Computed values

According to r²SCAN, Sr2BiScO6 (P21/c) has a bulk modulus of 141 GPa.
According to r2SCAN+rVV10, the Li-Ru-In compound LiRuIn2 (Fm-3m) has a bulk modulus of 111 GPa.
At the r2SCAN+U level, Ca3Fe2Zr2SiO12 (I41/acd) shows a bulk modulus of 128 GPa.
At the r²SCAN level, SrGe4O9 (P321) shows a bulk modulus of 100 GPa.
According to r2SCAN+rVV10, Er2NiIn2Sn4 (Cmmm) has a bulk modulus of 73 GPa.
At the LDA level, MnP-type chromium monophosphide (Pnma) shows a bulk modulus of 232 GPa.
At the r²SCAN level, the Dy-Hg-Sn compound Dy2Hg3Sn3 (Pmmm) shows a bulk modulus of 67 GPa.
At the r²SCAN level, Sc3AsTe2 (C2/c) shows a bulk modulus of 72 GPa.